Simulation summary

copper, film with its surfaces parallel to the (110) planes, ca. 11 Å thick, outermost copper exchanged for silver / PBEsol / E_vac − E_F: 4.27 eV
C₂SiW(112̄0) surface (P3m1), 7.7 Å thick / optB86b-vdW / E_vac − E_F: 4.77 eV
niobium phosphide(112̄0) surface (P6̄m2), 11.5 Å thick / r²SCAN / E_vac − E_F: 4.01 eV
MoSiC2 (R3m), (11-20) surface, 7.8 Å film / PBE / E_vac − E_F: 4.57 eV
PdSSe₃Ta₂Te₂, free-standing 2D crystal / PBEsol (remark: doubtful) / E_vac − E_F: 4.96 eV
GeSb2Te4 (R3m), sheet, 2 layers / HSE06 (remark: doubtful: the step to a band edge, which was taken from another method's bands, may not hold here) / E_vac − E_F: 5.47 eV
C₃Ta₂V(001) surface (Immm), 9.2 Å thick / PBE / E_vac − E_F: 4.03 eV
MoNb(010) surface (Cmmm), 6.9 Å thick / PBE / E_vac − E_F: 4.64 eV
RuY₃(010) surface (Pnma), 9.1 Å thick / r²SCAN / E_vac − E_F: 2.69 eV
GaAlSb2 (Cm), (010) surface, 8.4 Å film / PBE / E_vac − E_F: 4.41 eV
HfS₄V (P2/m), free-standing 2D crystal, number of layers: 4 / PBE+D3(BJ) / E_vac − E_F: 5.83 eV
TiTa3C3 (R3m), (11-20) surface, 4.6 Å film / LDA / E_vac − E_F: 4.19 eV
B1 indium nitride(001) surface, 13.9 Å thick / PBE (remark: doubtful) / E_vac − E_F: 4.23 eV
Cu3Al (Pmmn), (100) surface, 8.5 Å film / revPBE / E_vac − E_F: 4.64 eV
SrScSi4 (I-4m2), (100) surface, 8.4 Å film / r²SCAN / E_vac − E_F: 3.29 eV
NaO₄TiW (P3m1), free-standing 2D crystal, number of layers: 2 / optB86b-vdW (remark: doubtful) / E_vac − E_F: 6.80 eV